Simulation summary

In₂N (R-3m) by HSE => computed electronic band gap 0.0 eV
BaSrScNbO₆ (Cm), +1% (001) biaxial strain, out-of-plane dimension fixed by HSE => computed electronic band gap 4.3 eV
Be2Sn2P3As (C2), +2.4% biaxial strain in the (001) plane by DD-r2SCANH => computed electronic band gap 1.4 eV
Mg₂AgInSe₄ (I-42m) by HSE => computed electronic band gap 2.2 eV